Within PBEsol (partly with r2SCAN force constants) + T-matrix and Boltzmann transport, Mn on Zn's site in ZnInGaO4 [R3m] (ordered model, charge +1, 4 unpaired electrons, no free-carrier scattering, 1e20 defects/cm³, 300 K, relaxation-time approximation) (remark: the same calculation in r2SCAN missed its lab check on dopants that give free carriers; the defect's scattering is probably a little low; leaves out scattering by the defect's spin or reorientation; the real, disordered material conducts heat much less well) is found to have a frequency at which the cumulative κL reaches 50% of its total of 1.6 THz and a Λph at 50% cumulative κph of 200 nm.